Simulation summary

HSE06 hybrid DFT gives a (110)-oriented Fe₂PtPd surface (space group P4/mmm) (d_slab = 9.5 Å) (remark: doubtful: the run may have ended in a false, metastable or unconverged electronic or spin state) a vacuum work function of 4.59 eV.
DFT (PBEsol) predicts that substitutional Ni on the Al site (site 1 of 5) in Sr₂AuAl₇ (space group P4mm) (site fraction 1/28) has a substitution energy of -0.06 eV.
PET-MAD-S 1.6 (machine-learned potential) gives RhSn₄ (space group I4₁/acd) a V/N of 23.3 Å3/atom.
r2SCAN-L predicts that a (111)-oriented Na₂PdH₆ surface (space group Fm3̄m) (d_slab = 8.3 Å) has a VBM depth below vacuum of 5.85 eV.
DFT-LDA predicts that RhCuAl₂ (space group Fm3̄m) has a DOS near E_F (about ±0.4 eV) of 0.364 states/eV per atom.
DFT (PBEsol) gives a (101̄0)-oriented Ca₃Bi₂Sb surface (space group P6₃/mcm) (d_slab = 21.5 Å) (remark: doubtful) a surface formation energy of 0.58 J m⁻².
PBEsol+DMFT predicts that VMoO₅ (space group P4/n) has a largest lasting magnetic moment of any d shell in the paramagnetic regime of 0.804 Bohr magnetons and a highest instantaneous on-site magnetic moment of the d electrons of 1.591 Bohr magnetons.
WC gives a (100)-oriented AgSn₂Bi surface (space group P2₁/m) (d_slab = 7.9 Å) a vacuum work function of 4.07 eV.
PET-OMat-S (machine-learned potential) gives VNi₂Ga (space group I4/mmm) (remark: doubtful: it relaxed to a cell whose proportions differ from the given one's by over 8%) a bulk elastic modulus of 180 GPa.
LAK gives neutral interstitial Si in X2-Sc₂SiO₅ (32 atoms per supercell, pure elements as reference) (remark: doubtful: it includes the strain energy of another functional's geometry) a formation energy E_f of 5.67 eV.
HSE06 hybrid DFT predicts that neutral antisite Si on the Sn sublattice in BaPdSnSi₂ (space group I4mm) (25 atoms per supercell, pure elements as reference) (remark: doubtful: it includes the strain energy of another functional's geometry) has a formation energy E_f of 0.02 eV.
HISS predicts that AuCuIn₂Sn₄ (space group P3m1) has a DOS near E_F (about ±0.4 eV) of 0.394 states/eV per atom.
HSE06 hybrid DFT gives the (11-20) surface of Zr2TaSiC4 (space group P3m1) (5.1 Å film) (remark: doubtful: it includes the strain energy of another functional's geometry) a surface formation energy of 1.69 J m⁻².
r2SCAN meta-GGA predicts that a (112̄0)-oriented MgCd₂Zn₂Se₅ surface (space group R3m) (d_slab = 4.1 Å) has a VBM depth below vacuum of 6.13 eV.
DFT (PBEsol) predicts that YbPdPb (space group P-62m) (remark: doubtful: the average over energy may be far from the value at the Fermi level itself, and can even change the other way) has a DOS near E_F (about ±0.4 eV) of 4.289 states/eV per atom.
DFT-LDA gives the (100) surface of Ti2Co2Cu (space group P4/mbm) (13.3 Å film) (remark: doubtful: it includes the strain energy of another functional's geometry) a surface formation energy of 2.80 J m⁻².